Computed values

Compound	Case	Method	Remark	Quadrupole coupling C_Q of ⁶⁷Zn [MHz]	Field-gradient asymmetry η
a-InGaZnO4 at a low density of 5.24 g/cm³	Zn atom (bonded to 5 O; 3.55 Å from the defect) at an O vacancy holding one H (charge +1; as H on metal; the missing O was bonded to 2 In and 1 Zn; nearest metals In at 2.0 Å, In at 2.1 Å, Zn at 2.2 Å, Zn at 3.1 Å and Ga at 3.2 Å)	r2SCAN	such values missed their lab check; a learned potential made the glass	-27.9	0.13